First-principles data

Within PBEsol on HSE06 geometries, Hg on Si's site in α-quartz SiO2 [P3221] (charge +1, spin 3/2, about C1 symmetry, nucleus: Si with 4 O at 1.59 to 1.69 Å, 3.96 Å from the atom with the most spin) (remark: a lower, rearranged state exists; the ground state is unsure) is found to have a net spin within the atom's Voronoi cell of -0.006 electrons.

Within LAK on r2SCAN geometries, CdTe:Sb (F-43m, N_Sb = 9.0×10²⁰ cm⁻³, 6.25% of Te sites) (periodically arranged neutral impurities, cell dimensions from r2SCAN+rVV10 for the undoped crystal, no spin-orbit interaction) (remark: not checked against measurements) is found to have a theoretical energy gap of the pure host crystal of 1.411 eV.

a single aluminum adatom on titanium (0001) subjected to 3% in-plane biaxial compression was studied in PBEsol (remark: the program warned about an electronic state; the clean slab's structure differs between functionals), where its nearest-neighbor Ti distance at the lowest-energy site equals 2.64 angstrom, its height h at the preferred adsorption site, above the top atom of the clean surface equals 1.56 angstrom and its adatom spin moment magnitude (Hirshfeld) at the preferred adsorption site equals 0.00 Bohr magnetons.

the non-polar Pbcn phase of HfO2 with 6.25% of the cations replaced by Sn (εxx = εyy = 0% referred to the polar phase's (001) plane, this phase's own lowest-energy orientation, one SQS realization, Hf30Sn2O64) was studied in r2SCAN+rVV10, where its unit-cell volume per cation site equals 36.83 Å3 and its mean in-plane stress (tensile positive) equals 5.2 GPa.

Within HSE06, a nearest-neighbor Si_Al–Hf_Al pair in α-Al2O3 (charge +1, spin 1/2, about C3 symmetry, nucleus: Al with 6 O at 1.80 to 2.10 Å, 2.94 Å from the atom with the most spin, mean of 3 alike) (remark: this charge is never the stable one; the isotropic part lacks core polarization) is found to have an isotropic component of the aluminum-27 hyperfine interaction of -3.02 MHz and a b(²⁷Al) = (A∥ − A_iso)/2 of 0.58 MHz.

Interstitial Co in 4H-SiC [P63mc] (4H polytype, charge +1, 2 unpaired electrons) was studied in HSE06, where its Co self-force constant along the softest principal axis equals 11.3 eV/Å², its intermediate principal value of the onsite force-constant tensor Φii of the cobalt atom equals 20.7 eV/Å² and its Co self-force constant along the stiffest principal axis equals 20.7 eV/Å².

The band of the skeletal bend at CH bonded to two C (the 2nd highest in wavenumber of 3 such; one mode per cell) at the reacting site after the step N-H* + SiPh(OMe)3 → N-SiPh(OMe)2* + MeOH on β-Si3N4(0001) functionalized with NH2 at 6.0/nm² and NH at 6.0/nm² (lateral cell size 1.5 nm²) was studied in r2SCAN+rVV10 (remark: such values missed their lab check in r2SCAN+rVV10; the product may have lower forms), where its band position (harmonic approximation) equals 631 cm⁻¹ and its harmonic frequency with H replaced by D equals 604 cm⁻¹.

Within HSE06 ΔSCF on r2SCAN geometries, Ge on Zr's site next to Sr on Zr's site in monoclinic ZrO2 [P21/c] (charge -2, atom: Sr with 7 O at 2.30 to 2.54 Å, part of the defect) (remark: such values missed their lab check, which had only other elements) is found to have a ΔEB(Sr 3d) relative to Sr_Zr (q = -2) of 0.37 eV.

the gas-phase ligand-exchange reaction TiH3Cl + BH3 → TiH4 + BH2Cl was studied in ωB97X-D3(BJ), where its bond length r(Ti–Cl) (reactant 1, reacting bond) equals 2.17 angstrom, its Mayer's bond order for the reacting titanium-chlorine bond in the first-listed reactant equals 1.12, its Hirshfeld charge of Ti in the first reactant equals 0.52 e, its B–H bond length (reacting bond, second reactant) equals 1.20 angstrom, its Mayer bond order (MBO) of the reactive B–H bond in the second reactant equals 0.98 and its Hirshfeld charge on B in the second reactant equals 0.18 e.

Within r2SCAN, BAs:Zn (F-43m, N_Zn = 5.7×10²⁰ cm⁻³, 1.56% of B sites) (periodic neutral impurities, r2SCAN lattice of the undoped host, spin-orbit coupling neglected) (remark: not checked against measurements) is found to have a Fermi level depth below the valence band maximum (undoped host, rigid-band approximation, same hole concentration) of 0.252 eV and a DOS(EF) of the pristine host under equivalent rigid-band hole doping of 3.5e+21 per eV per cm³.

An O atom (bonded to 4 In; 3.87 Å from the defect) at an O vacancy holding one H (charge -1; as H on metal; the missing O was bonded to 4 In; nearest metals In at 2.0 Å, In at 2.5 Å, In at 2.5 Å, Ga at 2.7 Å and In at 3.2 Å) in a-In–Ga–Zn–O with cation ratio In:Ga:Zn = 10:1:1 was studied in HSE06 on r2SCAN geometries (remark: such values missed their lab check; a learned potential made the glass; it may ionize in a larger cell; metals trap two of the electrons, and in HSE06 such forms are almost never as stable as charge +1; includes a lasting rearrangement of the glass), where its C_Q(¹⁷O) equals -4.07 MHz.

Within harmonic transition-state theory on RPBE//rev-vdW-DF2, the reaction Rh(acac)(cod)* → Rh(CH3C(O)CHC(CH2)O)(cod)* + H* on Rh(211) precovered with 7.9 O per nm² (1.78 nm² cell, acac: acetylacetonate, cod: 1,5-cyclooctadiene) (remark: may be too fast, as any rise to the separated fragments isn't counted) is found to have a log10 of the unblocked reaction probability per gas-surface encounter at 300 °C (no blocking by the layer) of -24.4.

Al on Zn's site in ZnInGaO4 [R3m] (ordered model, charge +1, no free-carrier scattering, 1e20 defects/cm³, 300 K, relaxation-time approximation) was studied in PBEsol (partly with r2SCAN force constants) + T-matrix and Boltzmann transport (remark: the same calculation in r2SCAN missed its lab check on dopants that give free carriers; the defect's scattering is probably a little low; the real, disordered material conducts heat much less well), where its Λph at 50% cumulative κph equals 200 nm.

Within PBE0-D3(BJ) on r2SCAN+rVV10 geometries, the reaction Zn-O + HF → Zn-F + H-O of one molecule with one Zn-O bond in amorphous ZnSnO3 (at one 2.07 Å bond picked for a low transition state, with the attacked Zn bonded to 4 O, and the leaving O to 3 Zn and 1 Sn at angles of 97°, 111° and 125° to the bond) (remark: a learned potential made the glass) is found to have a theoretical E_LUMO − E_HOMO at Γ for the starting cell without the molecule of 3.16 eV.

Within B3LYP-D4/C-PCM, TS2 of Si-N scission by H3PO4(aq) (silicon nitride modeled as the cluster SiF3-NHSi(NH2)3) (3 further explicit waters, etchant at 1 mol/L, associative path; at this point: 2 H transfers) is found to have a Si-N bond distance (bond to the leaving group) of 1.809 angstrom and an imag. freq. (abs. value) of 964 cm⁻¹.

an Al vacancy near the interface of SiO2 on the polar faces of Al0.25Ga0.75N (5.9 Å into the Al0.25Ga0.75N from interface 1, the metal face, (0001), of Al0.25Ga0.75N against SiO2, at a site bonded to 4 N) was studied in HSE06 (remark: one site in one model; the defect moves or rebonds away from this site; not converged with the cell's size; a broken-symmetry spin state; this method missed its lab check), where its spacing of the (q/q−1) and (q+1/q) charge transition levels, U_eff = ε(q/q−1) − ε(q+1/q), at q = +1 equals -0.68 eV.

A nearest-neighbor H_i–Si_Hf pair in hafnon (HfSiO4) (charge 0, spin 1/2, about C1 symmetry, nucleus: O with 1 Si at 1.61 Å and 1 Hf at 2.15 Å, 2.54 Å from the atom with the most spin) was studied in HSE06 (remark: this charge is never the stable one), where its smallest-magnitude principal value of the ¹⁷O hyperfine tensor equals -69.8 MHz, its oxygen-17 hyperfine interaction tensor eigenvalue with the middle absolute value equals -70.0 MHz, its largest-magnitude principal value of the ¹⁷O hyperfine tensor equals -93.3 MHz and its core contribution to the ¹⁷O Fermi contact term equals 5.15 MHz.

A surface O atom (bonded to 5 Mg, and to Ti of the adsorbate; 0.2 Å above the adsorbate-free surface's top heavy atom) beside intact adsorbed Ti(OiPr)4 on bare MgO (100) substrate (adsorbed at an areal density of 0.57/nm²) was studied in HSE06 ΔSCF on r2SCAN+rVV10 geometries (remark: its lab check passed, but had no case like this), where its O 1s BE (vs. E_vac of the adsorbate-free surface, one-point calibration to experiment) equals 535.18 eV and its O 1s chemical shift referenced to the substrate's own O 1s line equals 1.48 eV.

The band of the symmetric Zn-F stretch of F bonded to two Zn (4 modes per cell) on fluorinated wurtzite ZnO(10-10), with 11.9 F per nm² (lateral cell size 1.3 nm²) was studied in PBEsol (remark: not checked against measurements), where its IIR per cell (E ⊥ surface) equals 150 km/mol.

Within HSE06, As_O in cubic Sc2O3 (remark: the carriers may be the host's own; a charge may not be stable; a further charge may be stable; not checked against measurements) is found to have a maximum stable charge state of 7 e.

Within LAK on r2SCAN geometries, C-substituted BAs (F-43m, B-site dopant fraction 6.25%, dopant concentration 2.3×10²¹ cm⁻³) (periodic neutral impurities, r2SCAN lattice of the undoped host, spin-orbit coupling neglected) (remark: not checked against measurements; the band is ill-defined at some k-points) is found to have a Fermi-surface spectral weight of the unfolded band of 69 %, a site-projected band weight on C (Fermi surface) of 12 % and a host band weight on the substitution site before doping (at the Fermi surface) of 2.7 %.

Within PBEsol, wurtzite AlN co-doped with Ca (16.7% of cation sites) and Ti (16.7% of cation sites) ((0001) epitaxial film, 0% biaxial strain, alloy modeled by one Al32Ca8Ti8N48 SQS, polarization reversal of 48 formula units along the lowest path found without constraints) (remark: not checked against measurements) is found to have an energy barrier for polarization reversal of 49.9 meV per formula unit.

Within DD-PBE0 on HSE06 geometries, C on B's site next to C on N's site in h-BN [P63/mmc] (at the measured lattice, charge -1, spin 1/2, about C2v symmetry, nucleus: B with 3 N at 1.44 to 1.46 Å, 4.35 Å from the atom with the most spin) is found to have an isotropic hyperfine parameter a for ¹¹B of 1.84 MHz, a ¹¹B anisotropic hyperfine constant b (A∥ = a + 2b) of 1.05 MHz, a boron-11 quadrupole coupling constant (QCC) of 3.60 MHz and a net spin within the atom's Voronoi cell of 0.016 electrons.

Vacancy-mediated migration of vanadium in IrAl intermetallic [Pm-3m, No. 221] (on the Al sublattice, in a pair with one Al vacancy) was studied in r2SCAN (remark: not checked against measurements; the ideal crystal is unstable in this method; activation energies built on it missed their lab check), where its activation energy for migration in three dimensions equals 3.56 eV and its highest transition-state energy among the impurity hops, referenced to the ground-state impurity–vacancy complex equals 3.56 eV.